{"formula": "Ba3As2O8", "sg": "R-3m", "xc": "r2SCAN", "rms displacement along one axis at 298 K (Ba) [Å]": 0.098, "rms displacement along one axis at 298 K (As) [Å]": 0.077, "rms displacement along one axis at 298 K (O) [Å]": 0.118}
{"formula": "Na4Al3Si3O12I", "sg": "P-43n", "xc": "r2SCAN", "remark": "signs depend on the cell's orientation", "ions' part of the Pockels coefficient (r41) [pm/V]": 0.06}
{"formula": "HfTi2Ni3PdAs4", "sg": "Pm", "xc": "r2SCAN", "vibrational free energy (50 K) [meV/atom]": 34, "vibrational free energy (100 K) [meV/atom]": 31, "vibrational free energy (200 K) [meV/atom]": 14, "vibrational free energy (298 K) [meV/atom]": -13, "vibrational free energy (600 K) [meV/atom]": -138, "vibrational free energy (1000 K) [meV/atom]": -364}
{"formula": "RhSbS3", "sg": "Pnma", "case": "at 300 K", "xc": "r2SCAN", "lattice thermal conductivity (a) [W/(m K)]": 2.3, "lattice thermal conductivity (b) [W/(m K)]": 11, "lattice thermal conductivity (c) [W/(m K)]": 2.0}